Simulation summary

According to RPBE//rev-vdW-DF2, adsorbed BH2Cl on Mo(110) (remark: the same calculation in rev-vdW-DF2 missed its lab check on binding energies) has a free energy of adsorption with harmonic vibrational contributions at 200 °C and 10 Pa of -0.70 eV, a free energy of adsorption with harmonic vibrational contributions at 300 °C and 10 Pa of -0.44 eV and a free energy of adsorption with harmonic vibrational contributions at 400 °C and 10 Pa of -0.17 eV.